Simulation summary

- a-InGaZnO (In:Ga:Zn = 3:1:2), In atom (bonded to 6 O at 2.14 to 2.37 Å), sample 5, generated by quenching, no defect introduced: LAK on r2SCAN geometries (remark: such values missed their lab check, which had only other elements; a learned potential made the glass; the sign means little, as η is near 1) C_Q (e²qQ/h) of ¹¹⁵In -182 MHz